Computed values

molybdenum (space group Im-3m, No. 229), Ir diffusion via vacancies, occupying the Mo lattice site, associated with a missing Mo atom / optB86b-vdW on r2SCAN geometries (remark: not checked against measurements) / migration barrier (in all three dimensions) 1.10 eV / top of the highest hop in which the guest moves (above the lowest guest-vacancy pair) 0.93 eV / solute-vacancy binding energy (positive if they attract) 0.51 eV
MoN (space group Pnma), Nb migration by the interstitial mechanism, axes b < c < a / PBEsol on r2SCAN geometries (remark: not checked against measurements; the perfect host can distort, which makes this less sure) / migration barrier (along [010]) 2.69 eV / migration barrier (in all three dimensions) 2.79 eV / solution energy at the highest saddle (against bulk Nb) 9.82 eV / energy of the true interstitial above the lowest form, where it takes a host atom's site 1.65 eV / migration barrier as a true interstitial, never resting on a host atom's site 1.89 eV
α-titanium, vacancy-assisted diffusion of substitutional Pd on Ti sites, path: the lowest for long-range travel within one plane / DFT (r2SCAN) / migration barrier 0.88 eV
Ta<sub>2</sub>AlC (space group P6<sub>3</sub>/mmc, No. 194), Os hopping between interstitial positions / DFT (r2SCAN) (remark: not checked against measurements) / migration barrier (within the (001) plane) 0.65 eV / upper bound on the migration barrier (in all three dimensions) 7.14 eV / solution energy at the highest saddle (against bulk Os) 2.29 eV